Crystal & Symmetry & Theory & Net moment [μB per atom] \\
\hline
Mn2VTe5 & C2 & r²SCAN+rVV10 & 1.38 \\
HfRu5Cu2 & P3 & DFT (r2SCAN) & 0.00 \\
MnRuSi & P-62m & DFT (r2SCAN) & 1.35 \\
CdZnSnBiSbTe & P3m1 & r²SCAN+rVV10 & 0.00 \\